DFT results

* TS of the ligand exchange RhF₆(g) + Ga(CH₃)₃(g) → Rh(CH₃)F₅(g) + Ga(CH₃)₂F(g), quartet path, step 1 of 2: ωB97X-D3(BJ) distance between the Ga and F atoms that become bonded in the reaction 2.03 angstrom, Ga–F Mayer BO (bond made in the reaction) 0.33